formula	symmetry	case	measured	theory	result
monoclinic BaTeI	C2/m	-	-	HSE06	calculated band gap 1.1 eV
orthorhombic Lu$_{2}$Te$_{3}$	Fddd	-	-	r2SCAN+rVV10	net moment 0.0 μB per atom
2H-CdI$_{2}$	-	-	formation enthalpy -203 kJ/mol (CdI2 type)	r2SCAN+D4	energy of formation -0.7 eV per atom
Cs4Sb2O5	Amm2	-	-	HSE06	calculated band gap 3.5 eV
rhombohedral KScCu$_{2}$Sn$_{2}$(0001) surface	R$\bar{3}$m	-	-	r²SCAN	work function 1.7 eV
hexagonal NdCuO$_{2}$	P6$_{3}$/mmc	-	-	r²SCAN	energy of formation -2.4 eV per atom
RbKNb2N4	Pbca	-	-	r²SCAN	volume 19 Å³ per atom
Zr3Tc2Ga3B	P63/mcm	(10-10) surface	-	r²SCAN	surface energy 1.7 J/m²